Computed values

* tetragonal Mn2TiV [P4/mmm]: r2SCAN hydrostatic bulk modulus 40.8 GPa, universal anisotropy index 0.64
* cubic Cu3Te4W [P-43m]: r2SCAN+rVV10 hydrostatic bulk modulus 26.5 GPa
* rhombohedral HfMn4Ti [R3m]: r2SCAN hydrostatic bulk modulus 41.6 GPa